tetragonal SrAg2O4 (space group I41/a)
functional: r²SCAN+SOC
SOC-induced valence-band spin splitting: 0.00 meV
valence-band spin-splitting strength αv: 0.00 eV Å
conduction-band spin splitting: 0.00 meV
CB spin-splitting coefficient α: 0.00 eV Å

TiPN3 (space group C2/c)
functional: r²SCAN+SOC
SOC-induced valence-band spin splitting: 0.00 meV
valence-band spin-splitting strength αv: 0.00 eV Å
conduction-band spin splitting: 0.00 meV
CB spin-splitting coefficient α: 0.00 eV Å

trigonal Sr2SnSe3 (space group P-3m1)
functional: r²SCAN+SOC
SOC-induced valence-band spin splitting: 0.00 meV
valence-band spin-splitting strength αv: 0.00 eV Å
conduction-band spin splitting: 0.00 meV
CB spin-splitting coefficient α: 0.00 eV Å

orthorhombic Cs2TiTeSe2 (space group Cmcm)
functional: r²SCAN+SOC
SOC-induced valence-band spin splitting: 0.00 meV
valence-band spin-splitting strength αv: 0.00 eV Å
conduction-band spin splitting: 0.00 meV
CB spin-splitting coefficient α: 0.00 eV Å